Computed values

We ran r2SCAN+rVV10 on the reaction O-TaCl4* + BEt3 → O-TaEtCl3* + BEt2Cl (ligand swap with a co-reactant; following O-H* + TaCl5 → O-TaCl4* + HCl; the grafted Ta is bonded to one O and one OH of the surface) on α-cristobalite SiO2(101) with 4.9 single silanols per nm² (1.63 nm² cell) and found that its Ta-C bond length of the newly formed bond in the product is 2.13 angstrom.
We ran HSE06 ΔSCF on r2SCAN+rVV10 geometries on a Cl atom (bonded to Hf; one of 2 alike) of intact adsorbed HfCl4 on Si(100)-p(2×2) (clean, buckled dimers) (surface coverage 0.85 nm⁻²) (remark: its lab check passed, but had no case like this; at best metastable, as a reacted form is lower; less sure, as electrons probably drifted into a level that the hole pulls down) and found that its BE(Cl 2p3/2) relative to E_vac of the surface prior to adsorption (single-line experimental calibration) is 203.78 eV.
We ran HSE06 on r2SCAN+rVV10 geometries on monoclinic (P21/c) ZrO₂ with Al on 6.25% and Sc on 6.25% of cation sites and compensating vacancies on 3.12% of O sites (σ = 0, single SQS configuration, Zr₂₈Al₂Sc₂O₆₂) (remark: not checked against measurements; a more distorted form of the stress-free polar phase is lower) and found that its E_HOMO − E_HOMO(polar Pca2_1 phase), anion-aligned is 0.07 eV and its conduction-band offset relative to the polar Pca21 phase (anion-aligned) is -0.07 eV.
When the CH₂CCl⁺ + H + 2e⁻ channel in electron ionization of gaseous C₂H₃Cl (parent molecule: chloroethylene) is calculated with CCSD(T)//ωB97X-D3(BJ), the reaction threshold energy from thermochemistry at 0 K is 12.80 eV.
When MgCp2 adsorbed on bare RuAl(110) (undissociated, 1.00 molecules/nm²) is calculated with rev-vdW-DF2 (remark: the same calculation in r2SCAN+rVV10 missed its lab check; partly dissociated, with a bond stretched by over 18%; at best metastable, as a reacted form is lower in r2SCAN+rVV10), the adsorbate binding energy E_b (more negative = stronger binding) is -1.75 eV.
We ran rev-vdW-DF2 on SiCl(CH3)3 adsorbed on Ni(111) (remark: this method missed its lab check on binding energies) and found that its adsorption free energy in the harmonic approximation at 200 °C and 10 Pa is 0.61 eV, its adsorption free energy in the harmonic approximation at 300 °C and 10 Pa is 0.84 eV and its adsorption free energy in the harmonic approximation at 400 °C and 10 Pa is 1.07 eV.
We ran transition-state theory on r2SCAN+rVV10 on the etch step (*N)2(*NH)SiF + H2O(g) → (*N)2SiF(OH)···*NH2 (H2O adding across the Si-N back bond (to *NH); biaxially strained by +2%) on β-Si₃N₄(0001) (NH₂: 6.0 nm⁻², NH: 6.0 nm⁻²) (1.56 nm² slab model) (remark: this method missed its lab check on barriers) and found that its log base 10 of the number of barrier crossings per second per open site from the gas at 25 °C and 1 Torr is -16.5, its log base 10 of the number of barrier crossings per second per open site from the gas at 250 °C and 1 Torr is -8.8, its log base 10 of the number of barrier crossings per second per open site from the gas at 600 °C and 1 Torr is -4.6, its common logarithm of the rate coefficient in s⁻¹ for crossing the barrier from the adsorbed state at 25 °C is -13.7, its common logarithm of the rate coefficient in s⁻¹ for crossing the barrier from the adsorbed state at 250 °C is -3.2 and its common logarithm of the rate coefficient in s⁻¹ for crossing the barrier from the adsorbed state at 600 °C is 2.3.
When a Zn atom (neighbours O at 1.86, 1.97, 2.01 and 2.06 Å; H at 1.85 Å; nearest metal Zn at 2.81 Å; 1.85 Å from the defect) at interstitial H (charge 0; as H on metal; nearest metals Zn at 1.9 Å, In at 2.7 Å, Ga at 2.9 Å, Ga at 3.2 Å and In at 3.2 Å) in amorphous InGaZnO4 is calculated with r2SCAN (remark: a learned potential made the glass; the structure isn't a minimum in HSE06; this form is never the stable one in HSE06), the s-channel spin population in the atom's projector augmented-wave sphere is -0.014 electrons, the p-orbital spin population in the atom's PAW sphere is 0.000 electrons and the d component of the site-projected spin magnetisation (PAW sphere) is 0.065 electrons.
When an O atom (bonded to 2 In and 1 Zn; 3.07 Å from the defect) at an O vacancy (charge +2; the missing O was bonded to 2 In and 1 Ga; nearest metals In at 2.2 Å, Ga at 2.7 Å, Zn at 2.7 Å, In at 2.7 Å and Zn at 3.0 Å) in In-Ga-Zn oxide (amorphous, 2:1:1 metal atomic ratio) is calculated with r2SCAN (remark: such values missed their lab check; a learned potential made the glass; the sign means little, as η is near 1), the ¹⁷O quadrupolar coupling constant C_Q is -5.84 MHz and the quadrupole asymmetry parameter η is 0.95.
When (diisopropylamino)silane adsorbed on a full inhibitor layer of aniline (bound by aniline → C6H6N* + ½ H2; 1.9 per nm²) on bare Ru(0001) surface (slab cell with a surface area of 1.57 nm²) is calculated with optB88-vdW//r2SCAN+rVV10 (remark: not checked against measurements), the E_ads of the molecule (negative = bound) is -2.66 eV.
When N replacing O complexed with an O-site vacancy in hafnon (HfSiO₄) (charge 0, spin 1/2, about Cs symmetry, nucleus: O with 1 Si at 1.64 Å and 2 Hf at 2.11 to 2.24 Å, 1.64 Å from the atom with the most spin, mean of 2 alike) is calculated with r2SCAN on HSE06 geometries (remark: this charge is never the stable one; in a test radical the isotropic part was over 25% off the all-electron value), the ¹⁷O isotropic hyperfine coupling constant is -27.4 MHz and the anisotropic ¹⁷O hyperfine coupling constant b (A∥ = a + 2b) is -7.15 MHz.
We ran ωB97X-D3(BJ) on gaseous SiFBr2I⁺ (doublet, cation of: dibromofluoroiodosilane) and found that its Hirshfeld spin population ρ_spin(F) is 0.00, its lowest Hirshfeld atomic spin density among the Br atoms is 0.00, its maximum Hirshfeld N_α − N_β on one Br atom is 0.28 and its Hirshfeld spin population ρ_spin(I) is 0.72.
When Ta on Al's site in wurtzite AlN (space group P63mc) (charge +2, no free-carrier scattering, averaged over directions) is calculated with PBEsol (partly with r2SCAN force constants) + T-matrix and Boltzmann transport (remark: the same calculation in r2SCAN missed its lab check on dopants that give free carriers; the defect's scattering is probably a little low), the critical defect density n_c for a 10% loss of lattice thermal conductivity (LTC) at 300 K is 1.5e+18 per cm³ and the critical defect density n_c for a 50% loss of lattice thermal conductivity (LTC) at 300 K is 3.2e+19 per cm³.
We ran ωB97X-D3(BJ) on the gas-phase transition state leading from CuCl and H₂O to the oxidative-addition product CuH(OH)Cl (along the triplet reaction path) and found that its absolute frequency of the imaginary mode is 1242 cm-1, its Hirshfeld fragment charge (first reactant) is 0.17 e and its α minus β electron population on the first reactant's atoms is 1.21.
We ran ωB97M-V/C-PCM//B3LYP-D4 on Ge–H cleavage of Ge(GeH₃)₂F-H by OH⁻ (germanium cluster model, aqueous) (3 additional explicit water molecules, 1 M etchant, associative mechanism) (remark: this method missed its lab check; the change with temperature is unreliable; rough, as its top isn't a saddle; ωB97M-V's barriers for Ge and SiGe are far above those from measured etch rates) and found that its base-10 logarithm of the per-bond Eyring rate in s⁻¹ at 80 °C and an etchant concentration of 1 mol L⁻¹ is -2.8.
When the reaction IrF2* + H* → IrF* + HF* on Ir(211) precovered with 3.7 N per nm² (1.09 nm² cell) is calculated with harmonic transition-state theory on RPBE//rev-vdW-DF2, the log10(k_rev/s⁻¹) at 300 °C, per site at unit coverages is 6.2.